r2SCAN meta-GGA predicts that orthorhombic Al5 As3 Se3 in Pmm2 (T = 300 K) has a frequency below which heat is carried (50%) of 58 cm-1 and a frequency below which heat is carried (90%) of 127 cm-1.

r2SCAN meta-GGA predicts that rhombohedral In4 Mg1 Mn1 S8 in R3m (T = 600 K) has a frequency below which heat is carried (50%) of 31 cm-1 and a frequency below which heat is carried (90%) of 75 cm-1.

r2SCAN meta-GGA gives LaZn3As3 in Pnma (at 300 K) a frequency below which heat is carried (50%) of 38 cm-1 and a frequency below which heat is carried (90%) of 96 cm-1.

r2SCAN meta-GGA gives orthorhombic Cd1 Ge1 Li2 O4 in Pmn2₁ (T = 600 K) a frequency below which heat is carried (50%) of 53 cm-1 and a frequency below which heat is carried (90%) of 207 cm-1.

r²SCAN+rVV10 gives Ba5PtSe4 in I4/mmm (at 600 K) a frequency below which heat is carried (50%) of 48 cm-1 and a frequency below which heat is carried (90%) of 97 cm-1.

r2SCAN meta-GGA gives Sr2LuRuO6 in P21/c (at 300 K) a frequency below which heat is carried (50%) of 61 cm-1 and a frequency below which heat is carried (90%) of 167 cm-1.

r2SCAN meta-GGA gives monoclinic Ge1 O6 Ta2 in Cc (T = 600 K) a frequency below which heat is carried (50%) of 50 cm-1 and a frequency below which heat is carried (90%) of 242 cm-1.

r2SCAN meta-GGA predicts that triclinic Ga2 Mn1 S3 Se1 in P1 (T = 300 K) has a frequency below which heat is carried (50%) of 43 cm-1 and a frequency below which heat is carried (90%) of 76 cm-1.

r2SCAN meta-GGA gives InTaO4 in Pnc2 (at 600 K) a frequency below which heat is carried (50%) of 64 cm-1 and a frequency below which heat is carried (90%) of 191 cm-1.

r2SCAN meta-GGA predicts that ErPO4 in I41/amd (at 600 K) has a frequency below which heat is carried (50%) of 73 cm-1 and a frequency below which heat is carried (90%) of 176 cm-1.

r2SCAN meta-GGA gives orthorhombic Cd3 Mg1 O4 in Cmmm (T = 300 K) a frequency below which heat is carried (50%) of 48 cm-1 and a frequency below which heat is carried (90%) of 152 cm-1.

r2SCAN meta-GGA predicts that monoclinic Cd1 S3 Zn2 in Cc (T = 300 K) has a frequency below which heat is carried (50%) of 38 cm-1 and a frequency below which heat is carried (90%) of 80 cm-1.

r2SCAN meta-GGA predicts that monoclinic Mn1 S3 Zr1 in P2₁/m (T = 600 K) has a frequency below which heat is carried (50%) of 60 cm-1 and a frequency below which heat is carried (90%) of 177 cm-1.

r²SCAN+rVV10 gives monoclinic Ge3 S4 Sn1 in Pm (T = 300 K) a frequency below which heat is carried (50%) of 51 cm-1 and a frequency below which heat is carried (90%) of 117 cm-1.

r2SCAN meta-GGA predicts that Nd4MnOSe6 in P63mc (at 300 K) has a frequency below which heat is carried (50%) of 38 cm-1 and a frequency below which heat is carried (90%) of 142 cm-1.

r2SCAN meta-GGA predicts that type-II clathrate Si (T = 300 K) has a frequency below which heat is carried (50%) of 71 cm-1 and a frequency below which heat is carried (90%) of 160 cm-1.

r2SCAN meta-GGA predicts that tetragonal Au2 Ba5 O8 in I4/mmm (T = 300 K) has a frequency below which heat is carried (50%) of 49 cm-1 and a frequency below which heat is carried (90%) of 293 cm-1.

r2SCAN meta-GGA gives Ca4BiAsO in I4mm (at 300 K) a frequency below which heat is carried (50%) of 44 cm-1 and a frequency below which heat is carried (90%) of 216 cm-1.

r²SCAN+U gives Mg5Ni3O8 in R-3m (at 300 K) a frequency below which heat is carried (50%) of 100 cm-1 and a frequency below which heat is carried (90%) of 321 cm-1.

r²SCAN+rVV10 gives MgGeSb2 in I-42d (at 300 K) a frequency below which heat is carried (50%) of 30 cm-1 and a frequency below which heat is carried (90%) of 69 cm-1.

r2SCAN meta-GGA gives triclinic Al3 Ga1 O6 in P1̄ (T = 300 K) a frequency below which heat is carried (50%) of 94 cm-1 and a frequency below which heat is carried (90%) of 286 cm-1.

r2SCAN meta-GGA gives orthorhombic Bi1 In2 O8 Ta1 in Cmmm (T = 600 K) a frequency below which heat is carried (50%) of 73 cm-1 and a frequency below which heat is carried (90%) of 216 cm-1.

r²SCAN+U predicts that paramontroseite VO2 in Pnma (at 300 K) has a frequency below which heat is carried (50%) of 82 cm-1 and a frequency below which heat is carried (90%) of 239 cm-1.

r2SCAN meta-GGA predicts that monoclinic Nb1 O6 Sr2 Y1 in P2₁/c (T = 600 K) has a frequency below which heat is carried (50%) of 59 cm-1 and a frequency below which heat is carried (90%) of 221 cm-1.